According to r2SCAN+rVV10, hexagonal GeNb4S8 in P6_3/mmc has a total magnetic moment per atom of 0.00 μB per atom.
At the r2SCAN level, rhombohedral Al3Co5Ge2 in R-3m shows a modulus of rigidity of 96 GPa and a Young's modulus of elasticity of 247 GPa.